{"compound": "monoclinic (P21/c) HfO2 with Al on 3.12% of the cation sites and F on 1.56% of the anion sites", "system": "stress-free, one quasi-random Hf31AlO63F cell", "method": "r2SCAN meta-GGA", "⟨ε^S⟩, static relative permittivity": 17.4, "smallest principal value of εr^S (static)": 14.5, "intermediate principal component of the static permittivity tensor (clamped)": 18.3, "maximum principal value of the clamped static dielectric tensor (constant strain)": 19.6}
{"compound": "Sr3Ti2O7 member of the Ruddlesden-Popper homologous series", "system": "(001) film at -3% biaxial strain, space group Ccce, the ideal Ruddlesden-Popper cell's axes a ≤ b, single domain at 0 K and fixed strain", "method": "DFT-LDA", "remark": "the same calculation in r2SCAN+rVV10 missed its lab check", "mean zero-frequency dielectric permittivity ε(0)": 47.8, "out-of-plane static dielectric constant": 35.0, "static dielectric tensor component εaa": 54.2, "static dielectric constant along b": 54.2, "c-axis static dielectric constant": 35.0}
{"compound": "rutile TiO2 with 6 Ge for Ti in 8 formula units", "system": "one quasi-random cell, stress-free, space group Imm2, the ideal rutile cell's axes a ≤ b, single domain at 0 K and fixed strain", "method": "GGA-PBEsol", "remark": "the same calculation in r2SCAN+rVV10 missed its lab check; a very soft mode makes the permittivity uncertain along one axis; functionals disagree over twofold along one direction; undoped rutile TiO2 comes out much too soft", "mean zero-frequency dielectric permittivity ε(0)": 108, "static dielectric tensor component εaa": 153, "static dielectric constant along b": 153, "c-axis static dielectric constant": 18.7}
{"compound": "monoclinic (P21/c) ZrO2 with Lu on 3.12% of the cation sites and Ta on 3.12% of the cation sites", "system": "stress-free, one quasi-random Zr30LuTaO64 cell", "method": "r2SCAN meta-GGA", "⟨ε^S⟩, static relative permittivity": 20.2, "smallest principal value of εr^S (static)": 16.5, "intermediate principal component of the static permittivity tensor (clamped)": 21.2, "maximum principal value of the clamped static dielectric tensor (constant strain)": 22.9}
{"compound": "La-doped polar orthorhombic ZrO2 (Pca2₁) with La on 6.25% of cation sites, compensating vacancies on 1.56% of O sites, and the dopants filling adjacent cation planes normal to b in turn", "system": "Zr30La2O63 supercell, zero stress", "method": "HSE06 hybrid DFT", "⟨ε^S⟩, static relative permittivity": 26.8, "κ along the long axis a (static, fixed strain)": 22.5, "ε22(0), electronic plus ionic, at fixed strain": 28.2, "ε33^S (static, polar axis c)": 29.7}
{"compound": "monoclinic (P21/c) Hf0.5Zr0.5O2 with Zn on 3.12% of the cation sites and compensating vacancies on 1.56% of the O sites", "system": "clamped to the polar phase's (111) plane at 0% biaxial strain, in its own lowest orientation, one quasi-random Zr16Hf15ZnO63 cell", "method": "r2SCAN meta-GGA", "remark": "not checked against measurements; the monoclinic phase is strongly distorted", "⟨ε^S⟩, static relative permittivity": 27.6, "εzz(0) at fixed strain, z along the film normal, long axis ≈55° and twofold axis ≈55° from z, z within its acute angle": 22.0, "mean optical dielectric constant": 4.66, "smallest principal value of εr^S (static)": 16.9, "intermediate principal component of the static permittivity tensor (clamped)": 24.3, "maximum principal value of the clamped static dielectric tensor (constant strain)": 41.7}
{"compound": "monoclinic (P21/c) ZrO2 with Fe on 18.8% of the cation sites and compensating vacancies on 4.69% of the O sites", "system": "stress-free, one quasi-random Zr26Fe6O61 cell", "method": "HSE06 hybrid DFT", "remark": "an electronic state is unsure", "⟨ε^S⟩, static relative permittivity": 19.2, "smallest principal value of εr^S (static)": 17.0, "intermediate principal component of the static permittivity tensor (clamped)": 20.1, "maximum principal value of the clamped static dielectric tensor (constant strain)": 20.5}
{"compound": "polar orthorhombic HfO2 (space group 29) with cation-site Sb at 18.8% and compensating O vacancies on 4.69% of the O sublattice", "system": "zero pressure, one Hf26Sb6O61 SQS", "method": "r2SCAN+rVV10", "⟨ε^S⟩, static relative permittivity": 23.8, "κ along the long axis a (static, fixed strain)": 21.4, "ε22(0), electronic plus ionic, at fixed strain": 24.7, "ε33^S (static, polar axis c)": 25.4}
{"compound": "Al-doped monoclinic Hf0.5Zr0.5O2 (P21/c) with Al on 12.5% of cation sites and charge-compensating vacancies on 3.12% of O sites", "system": "in-plane lattice fixed to the polar phase's (111) plane at -2% biaxial strain, most stable orientation of this phase, one Hf14Zr14Al4O62 special quasirandom structure", "method": "r2SCAN+rVV10", "remark": "not checked against measurements; the monoclinic phase is strongly distorted", "⟨ε^S⟩, static relative permittivity": 20.9, "εzz(0) at fixed strain, z along the film normal, long axis ≈55° and twofold axis ≈55° from z, z within its acute angle": 19.3, "mean optical dielectric constant": 4.52, "smallest principal value of εr^S (static)": 15.5, "intermediate principal component of the static permittivity tensor (clamped)": 21.4, "maximum principal value of the clamped static dielectric tensor (constant strain)": 25.6}
{"compound": "P21/c ZrO2 with 9.38% of the cations replaced by Ce", "system": "zero pressure, one Zr29Ce3O64 SQS", "method": "HSE06 hybrid DFT", "⟨ε^S⟩, static relative permittivity": 20.4, "smallest principal value of εr^S (static)": 17.7, "intermediate principal component of the static permittivity tensor (clamped)": 21.0, "maximum principal value of the clamped static dielectric tensor (constant strain)": 22.7}
{"compound": "N-doped tetragonal (P42/nmc) HfO2 with N on 3.12% of anion sites and charge-compensating O vacancies on 1.56% of O sites", "system": "clamping: polar-phase (111) plane at -2% biaxial strain, orientation: lowest in energy for this phase, cell: Hf32O61N2", "method": "GGA-PBEsol", "remark": "the same calculation in r2SCAN+rVV10 missed its lab check; the tetragonal cell is distorted, and is tetragonal only on average", "⟨ε^S⟩, static relative permittivity": 42.2, "strain-clamped static relative permittivity normal to the film, c axis at about 55° to the normal": 46.4, "smallest principal value of εr^S (static)": 20.7, "intermediate principal component of the static permittivity tensor (clamped)": 37.1, "maximum principal value of the clamped static dielectric tensor (constant strain)": 68.7}
{"compound": "polar orthorhombic (Pca21) ZrO2 with Ce on 6.25% of the cation sites", "system": "(111) film at +1% biaxial strain, one quasi-random Zr30Ce2O64 cell", "method": "r2SCAN meta-GGA", "remark": "not checked against measurements", "⟨ε^S⟩, static relative permittivity": 28.5, "through-thickness static dielectric constant at fixed strain": 28.0, "mean optical dielectric constant": 5.16, "κ along the long axis a (static, fixed strain)": 23.4, "ε22(0), electronic plus ionic, at fixed strain": 30.8, "ε33^S (static, polar axis c)": 31.4}